DFT results

Q: What does PBEsol give for the (001) surface of Sc2GaN3 [I4/mmm] (6.6 Å film)?
A: The surface energy σ is 1.09 J/m2.

Task: estimate the r2SCAN result for a (110) slab of tetragonal CaC$_{2}$ (film 10.8 angstroms in thickness).
Answer: surface energy σ 0.46 J/m2

Task: estimate the LDA result for a (11-20) slab of CuAl$_{7}$ [R-3m, rhombohedral] (film 7.1 angstroms in thickness) (remark: doubtful: it includes the strain energy of another functional's geometry).
Answer: surface energy σ 1.25 J/m2

Task: estimate the revTPSS result for a (001) slab of gamma-LiAlO$_{2}$ (film 9.4 angstroms in thickness) (remark: doubtful: it includes the strain energy of another functional's geometry).
Answer: surface energy σ 1.60 J/m2

Task: estimate the PBE result for a (100) slab of LaNiBN [P4/nmm, tetragonal] (film 7.5 angstroms in thickness).
Answer: surface energy σ 1.51 J/m2

Q: What does PBE+U give for a (100) slab of anatase TiO$_{2}$ (film 7.5 angstroms in thickness) (remark: doubtful: it includes the strain energy of another functional's geometry)?
A: The surface energy σ is 0.58 J/m2.
In experiments on TiO2 (anatase, I41/amd), the mean surface energy is 0.74 J/m² (anhydrous surface).

Q: What does PBEsol give for the (010) surface of Pt2GeSi [P21/m] (3.6 Å film)?
A: The surface energy σ is 1.14 J/m2.

Task: estimate the PBEsol result for the (010) surface of Pt3Ge [C2/m] (11.7 Å film).
Answer: surface energy σ 2.05 J/m2